Computed values

Calculations on Ca3STe2 in P63/mmc with PET-OMat-S (machine-learned potential) yield a volume of 29.7 Å³/atom.

Calculations on β-CrRbCl₃ with DFT-r2SCAN (remark: not the ground state) yield a largest spin moment on one atom of 3.585 μB.

Calculations on Sn substituting for Mg in Ba3MgO in Pm-3m (1 in 8) with DFT (LDA) (remark: doubtful: it includes the strain energy of another functional's geometry) yield a substitution energy of -2.19 eV.

With mBEEF, we obtain for the Zn_Al defect in AlIr₇ in Fm-3m (substitution level 1/4) (remark: doubtful) a density of states within about 0.4 eV of the Fermi level of 0.785 states/eV per atom.

Calculations on the (001) IrV₁₁ surface in Immm (d_slab = 12.5 Å) with DFT-HSE06 yield a calculated band gap of 0.00 eV.

With DFT-HSE06, we obtain for the Ga_Nb defect in A15 PtNb₃ in Pm-3n (substitution level 1/24) a substitution energy of -0.37 eV.

With DFT-r2SCAN, we obtain for Zn₄Au₃PdBa₂ in P-4m2 a lattice constant a of 4.659 Å and a lattice constant c of 10.23 Å.

With HSE06+D3(BJ), we obtain for a neutral S-on-Se antisite (site 2 of 3) in Hf2Ta2S5Se3 in P3m1 (36-atom cell) a density of states within about 0.4 eV of the Fermi level of 0.284 states/eV per atom.

Calculations on Cd substituting for Zn in ilmenite-type ZnGeO3 in R-3 (1 in 8) with DFT-HSE06 (remark: doubtful: it includes the strain energy of another functional's geometry) yield a substitution energy of 1.13 eV.

Calculations on the neutral Va_Y defect in PtRhYSi₂ in P4/nmm (40 atoms per supercell) with SG4 yield a density of states within about 0.4 eV of the Fermi level of 0.353 states/eV per atom.

With DFT-HSE06, we obtain for a neutral Se vacancy in Zn4S2SeTe in P-4m2 (32-atom cell) a mean outward shift of the defect site's first shell of neighbours of -0.127 Å and a largest shift of a host atom of 0.726 Å.

With DFT-r2SCAN, we obtain for the Sb_Se defect in GaAgSSe in I2₁2₁2₁ (10% Sb doping) a net spin moment of the cell of 1 μB and a largest spin moment on one atom of 0.247 μB.

With DFT-HSE06, we obtain for a (010) slab of In₂S₃ (indium sulfide) in P2₁/m (d_slab = 13.6 Å) (remark: doubtful: it includes the strain energy of another functional's geometry) a surface energy of 0.33 J/m2.

Calculations on the (100) Al₃Ag₄ surface in Immm (d_slab = 7.6 Å) with HSE03 (remark: doubtful: it includes the strain energy of another functional's geometry) yield a surface energy of 0.94 J/m2.

Calculations on the Al_Sn defect (next to 3 Ge and 1 Sn) in ordered Sn₀.₃₇₅Ge₀.₃₇₅Si₀.₂₅ in Pm (substitution level 1/12) with DFT (LDA) yield a density of states within about 0.4 eV of the Fermi level of 0.145 states/eV per atom.

Calculations on the (11-20) surface of BaOsF6 in R-3m (3.8 Å film) with DFT-r2SCAN yield a surface energy of 0.28 J/m2.

With HISS, we obtain for the (001) Au₁₂Ge surface in Im-3 (d_slab = 7.7 Å) a density of states within about 0.2 eV of the Fermi level of 0.288 states/eV per atom.

Calculations on the Ir_Co defect (next to 3 Ga and 6 Zr) in Ga₄Co₂Zr₃ in P-6 (substitution level 1/6) with DFT (LDA) yield a density of states within about 0.4 eV of the Fermi level of 0.538 states/eV per atom.

Calculations on the (100) Ni₂PtCo surface in I-4m2 (d_slab = 7.2 Å) with DFT-HSE06 (remark: doubtful: the run may have ended in a false, metastable or unconverged electronic or spin state) yield a work function of 4.17 eV.

Calculations on the (11-20) SnSc₂N surface in P6₃/mmc (d_slab = 4.9 Å) with DFT-HSE06 (remark: doubtful: it includes the strain energy of another functional's geometry) yield a surface energy of 1.51 J/m2.

With PBEsol+DMFT, we obtain for the (001) surface of HfZr2Ti2N5 in Immm (15.6 Å film) a largest lasting moment of a d shell in the paramagnet of 0.161 μB, a largest instantaneous moment of a d shell of 1.436 μB and a mass enhancement of the quasiparticles of 1.100.

Calculations on a 2D form of ZrP₂O₆F₂ in P-3m1 (2 monolayers) with rVV10 yield a cleavage energy of 0.29 J/m2.

Calculations on TaSrBa₂O₆ in C2/m with SevenNet-0 (machine-learned potential) yield a volume of 16.9 Å³/atom.

Calculations on the (110) InIr₈ surface in I4/mmm (d_slab = 11.6 Å) with MACE-MPA-0 (machine-learned potential) yield a surface energy of 2.95 J/m2.